{"formula": "C₁₆H₈Cl₂N₆NiO₄", "sg": "P-1", "xc": "r2SCAN+rVV10", "μ_0M [T]": 0.063}
{"formula": "HgCuAgGeSe₄", "sg": "I-4", "xc": "r2SCAN+rVV10", "K_0 [GPa]": 61}
{"formula": "CaPdAl2", "sg": "Cmcm", "xc": "r2SCAN", "real relative permittivity (n² − k²) at 633 nm": -2.9, "imaginary relative permittivity (2nk) at 633 nm": 12}
{"formula": "Pt₁₀YSr", "sg": "Pmmm", "xc": "r2SCAN", "g(E_F) [per eV per atom]": 0.65}
{"formula": "In₃CuRh₂La₃", "sg": "P-62m", "xc": "r2SCAN", "copper 3d occupation number per atom": 9.7, "band center ε_3d − E_F of occupied Cu states [eV]": -3.18, "indium 5s occupation number per atom": 1.2, "band center ε_5s − E_F of occupied In states [eV]": -5.61, "indium 5p occupation number per atom": 2.1, "band center ε_5p − E_F of occupied In states [eV]": -2.29}
{"formula": "Co₁₂Ti₂P₇", "sg": "P-6", "xc": "r2SCAN", "g(E_F) [per eV per atom]": 0.40}
{"formula": "Y₈Ge₃AsS₄", "sg": "R-3m", "xc": "r2SCAN", "absolute value of the nuclear quadrupole coupling constant of arsenic [MHz]": 17.0, "maximum arsenic nuclear quadrupole resonance (NQR) frequency [MHz]": 8.52}
{"formula": "Ta₇S₁₂", "sg": "C2/m", "xc": "HSE06", "largest magnitude of the magnetisation integrated over one Ta-centred atomic sphere [μB]": 0.47}
{"formula": "Ni5ZnSe", "sg": "P4/mmm", "xc": "r2SCAN", "reflectance at 450 nm [%]": 56, "reflectance at 550 nm [%]": 66, "reflectance at 633 nm [%]": 69, "reflectance at 650 nm [%]": 69}
{"formula": "Pd₉Ti₂Hf", "sg": "P4/mmm", "xc": "r2SCAN", "magnetic moment per atom [μ_B/atom]": 0.02}
{"formula": "NdMn3V4O12", "sg": "R-3", "xc": "r2SCAN+U", "average Bader volume of Nd [Å³]": 14.9, "average Bader volume of Mn [Å³]": 9.3, "average Bader volume of V [Å³]": 7.4, "average Bader volume of O [Å³]": 11.3}
{"formula": "Ir₅Ti₄Mg", "sg": "P4/mmm", "xc": "r2SCAN", "average partial charge on magnesium by Bader partitioning [e]": 1.61, "average partial charge on titanium by Bader partitioning [e]": 1.57, "average partial charge on iridium by Bader partitioning [e]": -1.58}